crystal	symmetry	system	functional	calculated E<sub>gap</sub> [eV]
orthorhombic tungsten(V) oxytrichloride (WOCl<sub>3</sub>)	Cmcm, #63	-	rVV10	0.0
PbB2HfSe6	R-3	-	DFT (r2SCAN)	1.4
orthorhombic Ag2 S1 Sn1 Te2	Cmc2<sub>1</sub>, #36	-	hybrid DFT (HSE06)	0.6
In4BSb5	Imm2	+1% biaxial strain in the (001) plane, other dimensions held	HSE03	0.0